First-principles data

Q: What does r2SCAN+rVV10 give for ruthenium substituting for cobalt (next to 6 Co, 2 Pd and 4 Pt) in tetragonal PdPt2Co5 [I4/mmm] (1 in 20) (remark: doubtful: the cells may differ in a second way, such as a distortion that only some of them made, so their differences needn't come from the stated change)?
A: The net spin moment of the cell is 44.26 μB.

Q: What does HSE06 give for Sr2Sc2O5 [C2/m]?
A: The calculated smallest direct gap is 5.256 eV.

Task: estimate the PBEsol result for a neutral vacancy on the tin sublattice (next to 2 Ge and 2 Si) in monoclinic Sn3Ge4Si5 [Cm] (24-atom cell).
Answer: density of states within about 0.4 eV of the Fermi level 0.203 states/eV per atom

Q: What does r2SCAN give for a neutral silicon antisite on the nickel site in tetragonal NiLaSiN [P4/nmm] (32-atom cell, from the pure elements)?
A: The formation energy is 0.50 eV.

Task: estimate the r2SCAN result for orthorhombic ordered Si1.5Ge0.5C(100) surface [Pmn21] (4.7 Å film).
Answer: work function 4.89 eV

Task: estimate the LDA result for YCu2Ga2 [I4/mmm].
Answer: density of states within about 0.4 eV of the Fermi level 0.486 states/eV per atom

Task: estimate the DD-r2SCANH result for orthorhombic potassium difluorophosphate (KPO2F2) [Pnma].
Answer: calculated widest gap near the Fermi level 10.80 eV and calculated gap between filled and empty levels 10.80 eV

Task: estimate the WC result for a neutral vacancy on the platinum sublattice (next to 7 Ag and 5 Pt) in monoclinic Ag6Pt5 [Cm] (33-atom cell).
Answer: density of states within about 0.4 eV of the Fermi level 0.595 states/eV per atom

Q: What does PBEsol give for Ga substituting for Sn in Sr4SnO6 [R-3c] (1 in 4)?
A: The net spin moment of the cell is 0.999 μB and the largest spin moment on one atom is 0.087 μB.

Q: What does HSE06 give for a neutral vacancy on the molybdenum sublattice (site 3 of 3) in monoclinic Mo5Nb [C2/m] (36-atom cell, Nb-rich) (remark: doubtful: it includes the strain energy of another functional's geometry)?
A: The formation energy is 4.22 eV.

Q: What does r2SCAN give for orthorhombic InZn3Ca4 [Fmmm]?
A: The volume is 25.6 Å³/atom.

Task: estimate the PBEsol result for Mg4Pd5Bi [P4/mmm].
Answer: formation energy -0.60 eV/atom

Task: estimate the r2SCAN result for tetragonal Cu2Ag3(101) surface [P4/nmm] (11.2 Å film).
Answer: surface energy 1.23 J/m2

Q: What does optB88-vdW give for platinum substituting for nickel in trigonal NiCo2PdGe2 [P3m1] (1 in 6) (remark: doubtful)?
A: The net spin moment of the cell is 1.556 μB.

Task: estimate the LDA result for oxygen substituting for nitrogen (next to 1 Hf, 1 Ti and 4 Zr) in tetragonal TiZr3HfN5 [I4mm] (20% O).
Answer: density of states within about 0.4 eV of the Fermi level 0.375 states/eV per atom

Task: estimate the r2SCAN result for a neutral vacancy on the gallium sublattice in tetragonal GaAgSc2 [P4/mmm] (32-atom cell).
Answer: density of states within about 0.4 eV of the Fermi level 0.736 states/eV per atom

Task: estimate the DSH result for trigonal Hg3Cd4MgS8 [P3m1].
Answer: calculated widest gap near the Fermi level 1.736 eV and calculated gap between filled and empty levels 1.736 eV

Task: estimate the HSEsol result for orthorhombic PtZrGe(001) surface [Pnma] (11.5 Å film) (remark: doubtful: it includes the strain energy of another functional's geometry).
Answer: surface energy 2.60 J/m2

Task: estimate the r2SCAN result for monoclinic Sn5AgAu6 [Pm] (remark: doubtful: the cells may differ in a second way, such as a distortion that only some of them made, so their differences needn't come from the stated change).
Answer: lattice constant a 4.223 Å, lattice constant b 5.678 Å and lattice constant c 11.32 Å

Task: estimate the HSE06 result for the (001) surface of InGaAl2O6 [C2/c] (10.4 Å film).
Answer: calculated band gap 3.31 eV

Task: estimate the HSE06 result for trigonal Sn2Au2LaBa(11-20) surface [P-3m1] (4.8 Å film) (remark: doubtful: it includes the strain energy of another functional's geometry).
Answer: surface energy 0.84 J/m2

Q: What does SevenNet-l3i5+D3(BJ) (machine-learned potential) give for monoclinic ordered In0.25Ga0.75Se [Cm]?
A: The shear modulus (Hill average) is 12.96 GPa, the Young's modulus (Hill average) is 34.29 GPa and the Poisson's ratio (Hill average) is 0.323.

Task: estimate the LDA+U result for rhombohedral UKF6(11-20) surface [R-3] (3.8 Å film) (remark: doubtful: it includes the strain energy of another functional's geometry).
Answer: surface energy 0.12 J/m2

Q: What does r2SCAN give for tetragonal In6Rh4La(001) surface [I-42m] (14.9 Å film)?
A: The mean distance to the nearest neighbour is 2.657 Å, the distance between the film's outermost nuclei is 13.66 Å and the shortest distance between two atoms is 2.584 Å.